Calculated properties

SrFeCr2O8 (P-3m1), +2% uniaxial strain along [11-20], other dimensions held by DFT (LDA) => density of states within about 0.4 eV of the Fermi energy 0.270 states/eV per atom, spin polarization P close to the Fermi level -98.43 %, maximum site-projected spin moment 3.512 μB
TiGe (Cmmm), with the lattice vectors of TiSi by DFT-PBEsol => density of states within about 0.2 eV of the Fermi energy 0.511 states/eV per atom